{"formula": "As2Pd", "sg": "I4/mmm", "xc": "PBE+D3(BJ)", "lowest ω_opt(Γ) (< 0 if imaginary) [cm-1]": 23.57}